gadolinium-doped ZrO2 in the polar Pca2_1 phase, Gd on 6.25% of cation sites with compensating V_O on 1.56% of O sites, film orientation (111), biaxial strain +2%, alloy model: one Zr30Gd2O63 SQS, domain state: single, tensor axes: 1 = long axis, 3 = P direction from the fluorite reference by r2SCAN+rVV10 (remark: not checked against measurements) => stiffness matrix element C11 289 GPa, stiffness matrix element C22 364 GPa, stiffness matrix element C33 368 GPa, stiffness matrix element C23 118 GPa, stiffness matrix element C13 84 GPa, stiffness matrix element C12 110 GPa
amorphous Al2O3 capped with amorphous HfO2, Hf atom (bonded to 6 O at 1.98 to 2.22 Å; 2.3 Å from the defect's centre; 3.7 Å into the amorphous HfO2 from the interface) at an O vacancy (charge +2; 4.1 Å into the amorphous HfO2 from the interface) in a stack by r2SCAN ΔSCF on HSE06 geometries (remark: atoms' shifts narrowly missed their lab check; one small model of the interface; the frozen core made Hf's shifts 21% too large in test molecules) => Hf 4f binding energy shift relative to the average inside the defect-free amorphous HfO2 0.54 eV
the aqueous cleavage of the Ge-Ge bond of Ge(GeH3)(OH)2-GeH3 (a cluster model of germanium) by water (helped by ethylenediamine), 3 further explicit waters, etchant at 1 mol/L, associative path by LC-ωPBE-D3(BJ)/SMD//B3LYP-D4 (remark: this method missed its lab check) => Gibbs free energy of the reactant complex relative to the separated reactants at 25 °C 14.8 kJ mol⁻¹, relative free energy ΔG of the adduct IM1 at 25 °C (separated reactants taken as zero) 56.5 kJ mol⁻¹, ΔG(separated reactants → TS2) for Ge–Ge bond cleavage at 25 °C 94.6 kJ mol⁻¹, free energy of intermediate 2, with the bond cleaved and a new group on the centre, relative to the isolated reactants at 25 °C 73.1 kJ mol⁻¹, G(TS3, H transfer) − G(isolated reactants) at 25 °C 95.0 kJ mol⁻¹, G(product complex) − G(separated reactants) at 25 °C 5.1 kJ mol⁻¹
cluster of 3 copper atoms on a (100)-oriented Si0.5Ge0.5 substrate whose (2×1) surface is passivated with one H per dimer atom, most stable flat-lying geometry by r2SCAN+rVV10 (remark: the flat form isn't level) => minimum intra-cluster Cu-Cu bond length 2.36 Å, nearest-neighbor distance to a surface H atom 1.71 Å, sum of the Bader charges of the cluster atoms 0.09 e, total Hirshfeld spin moment of the cluster 0.2 μ_B, E_adh (vs. isolated cluster at its as-adsorbed geometry, positive if bound) 4.04 eV
amorphous oxide of Ga and Zn in the atomic ratio 2:1, O atom (neighbours Ga at 1.96 Å (which has 4 O), Ga at 2.00 Å (3 O), Ga at 2.11 Å (4 O), Ga at 2.14 Å (5 O); 3.16 Å from the defect) at an O vacancy holding one H (charge 0; as H on metal; the missing O was bonded to 2 Ga and 2 Zn; nearest metals Zn at 1.7 Å, Ga at 2.1 Å, Zn at 2.4 Å, Ga at 2.5 Å and Ga at 3.5 Å) by HSE06 on r2SCAN geometries (remark: not checked against measurements; a learned potential made the glass; this form is never the stable one in HSE06) => ¹⁷O Fermi contact term -159 MHz, smallest-magnitude principal component of the oxygen-17 hyperfine interaction -141 MHz, ¹⁷O hyperfine principal value (intermediate in magnitude) -142 MHz, largest-magnitude principal component of the oxygen-17 hyperfine interaction -193 MHz
rutile O2Sn (P4_2/mnm), H_i, in the q = +1 charge state by r2SCAN => net atomic charge from Bader analysis for one O atom 1.0 Å from the center of the defect -1.32 e, net atomic charge from Bader analysis for one O atom 2.1 Å from the center of the defect -1.29 e, mean QTAIM charge q(O) of 2 atoms 2.3 Å from the centre of the defect -1.29 e, net atomic charge from Bader analysis for one Sn atom 2.4 Å from the center of the defect 2.56 e, mean QTAIM charge q(O) of 2 atoms 2.5 Å from the centre of the defect -1.28 e, mean QTAIM charge q(Sn) of 2 atoms 2.6 Å from the centre of the defect 2.56 e
amorphous InGaZnO4, O atom (neighbours Zn at 1.94 Å (which has 4 O), Zn at 2.08 Å (6 O), In at 2.10 Å (6 O), Zn at 2.13 Å (5 O)), defect-free, quenched sample 7, 1 eV broadening, energy scale calibrated to ZnO's measured peak by r2SCAN with half a core hole (remark: not checked against measurements; a learned potential made the glass) => X-ray absorption cross-section σ at O K-edge peak 1 of 3 1.05 Mb, O K-edge XAS peak cross-section (peak 2 of 3) 0.99 Mb, O K-edge absorption cross section at the 3rd of 3 peaks 0.95 Mb
H-terminated Si(100)-(2×1) (one H per dimer atom), C atom (in C6H18N3Ti; bonded to 3 H and N; one of 6 alike) of the adsorbed product of the step Si-H* + Ti(NMe2)4 → Si-Ti(NMe2)3* + HNMe2, coverage 0.85 × 10¹⁴ cm⁻² by r2SCAN on r2SCAN+rVV10 geometries (remark: the product may have lower forms) => ground-state Bader charge of C 0.39 e, C Bader charge (core-hole state, incl. hole charge) -0.75 e, adsorbate Bader electron gain in the core-hole state (overstates charge transfer) 0.19, range of initial-state C 1s core-level shifts among like atoms (max − min) 0.12 eV
InP, In_i, charge +2, spin 1/2, about Td symmetry, nucleus: P with 4 In at 2.54 to 2.57 Å, 6.46 Å from the atom with the most spin, mean of 12 alike by DD-PBE0 on HSE06 geometries (remark: the isotropic part lacks core polarization) => ³¹P Fermi contact hyperfine constant 15.4 MHz, ³¹P anisotropic hyperfine coupling constant b (A∥ = a + 2b) 3.86 MHz
m-HfO2 (-111) slab in vacuum (P21/c, 6 cation layers), 2 Hf of the second cation layer replaced by Lu, with 1 O vacancy, per 44 Å² cell, no adsorbates by LDA on r2SCAN+rVV10 geometries (remark: not checked against measurements) => solution energy (taking up bixbyite Lu2O3 and giving off monoclinic HfO2) 0.483 eV per Lu, change in E_vac(dopant side) − E_vac(far side) due to doping -0.16 eV
CsCl-type RuAl Σ5(210)[001] STGB decorated with B interstitials, solute coverage 0.84 atoms/nm² by LAK + Landauer transport (remark: the same calculation in r2SCAN missed its lab check on pure metals' clean boundaries; may not be converged) => excess specific resistance relative to the clean boundary 0.11 fΩ m², area-normalized resistance 2.06 fΩ m², mean probability of electron backscattering at the interface 73.3 %, Landauer G/A 0.3553 ×10¹⁵ S/m²
W atom inserted into amorphous W50Si20N30, largest-void insertion with ionic relaxation, mean of the per-site values by r2SCAN (remark: not checked against measurements; a learned potential made the glass; the glass settled further at some sites) => E_sol (ref. bulk W) 0.62 eV